DFT results

PbSc3Te6 (space group C2/m), (10-1) surface
functional: DFT (r2SCAN)
specific surface energy: 0.22 J/m²

La2Ti3O9 (space group P2_1/m, No. 11), gap: own, wavelength: 589, thickness: 500
functional: r2SCAN with independent particles and r2SCANh's gap, where absorption reaches 1 per μm
remark: by direct transitions alone, 0.25 eV above the indirect gap
photon energy at which the absorption coefficient reaches 1 μm⁻¹: 3.79 eV

CdZn2(CN2)3 (space group F222, No. 22)
functional: DFT (r2SCAN)
mean atomic volume: 14.2 Å^3/atom

PtSi2P2(0 1 0) slab (space group C2/c, No. 15)
functional: DFT (r2SCAN)
specific surface energy: 1.20 J/m²

Sr2Nb2O7 (space group Ima2, No. 46)
functional: DFT (r2SCAN)
computed direct gap Eg^dir: 3.37 eV
lab value: Sr2Nb2O7 (layered perovskite, Cmc21): band gap = 3.9 eV

Mo3Al2Ge4 (space group C2, No. 5), pair: Al Ge
functional: PET-MAD, in a cluster expansion on structures that the potential relaxed and DFT didn't
anti-site defect concentration at T = 1000 K (MLIP-trained CE): 66.7 %
cluster-expansion ordering energy based on a machine-learned interatomic potential: 13 meV per atom

RuO(OH) (space group Pmn2_1, No. 31)
functional: DFT (r2SCAN)
stabilisation of the most favourable collinear or non-collinear magnetic structure with respect to FM: 0.0 meV per magnetic atom

BaPt2Au (space group R-3m)
functional: DFT (r2SCAN)
mean atomic volume: 25.4 Å^3/atom